{"compound": "Li5AuI6", "space_group": "P3m1", "method": "r2SCAN+rVV10", "energy of formation [eV/atom]": -1.09}
{"compound": "CaTh2I6", "space_group": "C2/m", "method": "hybrid DFT (HSE06)", "calculated band gap [eV]": 0.80}